Simulation summary

r²SCAN+rVV10 run on single Mo adatom on β-Si3N4(10-10) with 4.5 NH2 and 4.5 NH per nm², no reaction with the surface (remark: this method missed its lab check; may include a change of the surface itself; rests on an intact structure that is metastable against reacting with the surface) finished: E_bind vs. free atom (> 0 if bound) = 0.73 eV
PBEsol run on a single Mo adatom on bare tetragonal W2N(001), of the β-Mo2N type, unreacted with the surface (remark: the same calculation in r2SCAN+rVV10 missed its lab check; rests on an intact structure that is metastable against reacting with the surface; the surface is metastable, as it has a lower form) finished: E_bind vs. free atom (> 0 if bound) = 5.24 eV